Within r2SCAN meta-GGA, tetragonal Sr2Pd [#140] is found to have a density of states within about 0.2 eV of the Fermi level of 0.480 states/eV per atom.
Within PET-OMat-S (machine-learned potential), a neutral As self-interstitial (As_{i}) in trigonal Al2PAs [#156] (64-atom cell, from the pure elements) is found to have a defect formation energy of 3.3 eV.
Within DFT-LDA, a film with its surfaces parallel to the (110) planes of Y3ScIn4 (about 10 Å thick, with Zn for the outermost In) is found to have a density of states within about 0.2 eV of the Fermi level of 1.125 states/eV per atom.
The (001) facet of monoclinic Pt8PdAl2 [#12] (5.9 Å film) was studied in HSE06 hybrid DFT, where its calculated band gap equals 0.0 eV.
The (110) facet of tetragonal Rh4PtGa5 [#123] (8.3 Å film) was studied in HISS, where its density of states within about 0.2 eV of the Fermi level equals 0.298 states/eV per atom.
Within HSE06 hybrid DFT, the (100) facet of monoclinic Hf2Nb3C2N3 [#12] (18.4 Å film) is found to have a work function of 4.7 eV.
hexagonal Hf5Si4 [#193] was studied in HSE06 hybrid DFT, where its density of states within about 0.4 eV of the Fermi level equals 0.332 states/eV per atom.
Within r2SCAN meta-GGA, a neutral Ag vacancy in Pd3AgCu2 [P-3m1] (54-atom cell) is found to have a mean outward shift of the defect site's first shell of neighbours of -0.039 Å and a largest shift of a host atom of 0.058 Å.
The (111) facet of cubic CoCu2 [#225] (12.5 Å film) was studied in DFT (PBEsol), where its work function equals 4.9 eV.
Within r2SCAN meta-GGA, a Nb atom occupying a Hf lattice site (NbHf) in a sheet of HfTiS4 (1 in 6) is found to have a lattice constant a of 3.521 Å, a lattice constant b of 6.095 Å, a height between the outermost atoms of 2.904 Å, a mean distance from the doped site to its 6 nearest neighbours of 2.465 Å and a change in area per atom of -1.325 %.
The (100) facet of tetragonal Cs2CaI4 [#139] (15.1 Å film) was studied in HISS, where its ionization potential equals 6.4 eV.
Within rMS-RPBEl, the (11-20) surface of RuPt [P-6m2] (8.2 Å film) is found to have a work function of 4.8 eV.